With DFT (r2SCAN), we obtain for Fe4Pd15Ag [P4/mmm] a V/N of 14.6 Å³/atom.
With r²SCAN+rVV10, we obtain for C₁₄H₁₂N₂O₃ [Cc] a V/N of 9.1 Å³/atom.
Calculations on Mg₂NiPd₉ [P4/mmm] with DFT (r2SCAN) yield a V/N of 14.8 Å³/atom.
With r²SCAN+rVV10, we obtain for K₂Pb₂Se₂S [C2/m] a V/N of 32.8 Å³/atom.